Simulation summary

BaPdO3 [P63mc], -2.4% uniaxial strain along [11-20] by HSE -> calculated smallest direct gap 3.513 eV
ordered CsGaBr₀.₅Cl₂.₅ [P1, #1], (001) in-plane biaxial strain of +2%, no out-of-plane cell relaxation by HSE12s -> calculated band gap 4.8 eV
KNa₂Au₃SbAs [R3m, #160] by DFT-LDA -> highest zone-centre vibration of the computed cell 243.8 cm⁻¹
hafnium orthosilicate [I-4m2, #119] by r²SCAN -> calculated band gap 4.4 eV [experiment: HfSiO4 (amorphous): band gap 6.0 eV]
CaAc₂O₄ [I4/mmm, #139] by r²SCAN (remark: without LO-TO splitting) -> top optical phonon 643 cm⁻¹
WV₂N [C2/m, #12] by HISS -> calculated band gap 0.0 eV
zirconium germanate [I4₁/amd, #141] by r²SCAN -> mean electron mass 0.66 electron masses
Li2TaBiO6 [R3] by HSE -> calculated band gap 3.3 eV